We ran LDA+U on BaSrCrBiSe6 (#216) and found that its density of states within about 0.2 eV of the Fermi level is 0.610 states/eV per atom, its spin polarisation near the Fermi level is -4.42 % and its largest spin moment on one atom is 3.121 μB.
When NaLiSiH6 (#216) (uniaxial strain ε = +0.5% along [111]) is calculated with HSE06@PBE, the calculated band gap is 2.49 eV.
We ran DFT (PBE) on Cd2Zn2S3Se (P3m1) and found that its elastic Debye temperature is 250.7 K.
When alpha-germanium(IV) nitride is calculated with r2SCAN meta-GGA, the calculated smallest direct gap is 2.441 eV.
We ran LDA (VWN) on Ti2NbCo9 (#65) and found that its density of states within about 0.4 eV of the Fermi level is 1.354 states/eV per atom.
When thiospinel FeNi2S4 ((110)-plane biaxial strain: -0.5%) is calculated with DFT (PBEsol), the density of states within about 0.4 eV of the Fermi level is 0.540 states/eV per atom, the energy relative to the unstrained cell is 0.524 meV/atom and the mean in-plane stress, positive in tension is -1.066 GPa.
We ran DFT (PBEsol) on SnGeSi2O8 (#47) and found that its longest distance from O to its first shell of neighbours is 2.196 Å.
We ran HSE03 on InGaPAs (#156) and found that its calculated band gap is 0.49 eV.
We ran PBEsol+SOC on CeIr3 (#166) (remark: doubtful: the average over energy may be far from the value at the Fermi level itself, and can even change the other way) and found that its density of states within about 0.4 eV of the Fermi level is 1.907 states/eV per atom.
When ordered CdSe0.5Te0.5 (#115) is calculated with PET-OMAD-S+D3(BJ) (machine-learned potential), the volume is 30.0 Å³/atom.
We ran r2SCAN meta-GGA on ordered Ta3Ge0.5Si0.5 (#200) ((110)-plane biaxial strain: -0.5%) and found that its density of states within about 0.2 eV of the Fermi level is 0.968 states/eV per atom.
When Li2Pt7Pd7 (Cm) (-0.8% biaxial strain in the (010) plane) is calculated with PET-OMat-S (machine-learned potential), the energy relative to the unstrained cell is 1.583 meV/atom and the mean in-plane stress, positive in tension is -2.159 GPa.
We ran r2SCAN+rVV10 on Sr2HfSnO6 (#225) and found that its volume is 13.6 Å³/atom.
We ran vdW-DF-C09 on BaSrHf2O6 (#44) (20 GPa) and found that its calculated smallest direct gap is 4.019 eV.
When antifluorite rubidium selenide (#225) (4 GPa) is calculated with HSE06@PBE, the calculated band gap is 2.99 eV.
When RbCrSe2O6 (#186) is calculated with PBE+U, the volume is 16.9 Å³/atom.